DFT (r2SCAN) gives neutral antisite Cu on the Ta sublattice (CuTa) in TaCuGaAl [Pmmm] (simulation box of 32 atoms) a N(E) within ~0.4 eV of E$_{F}$ of 0.266 states/eV per atom.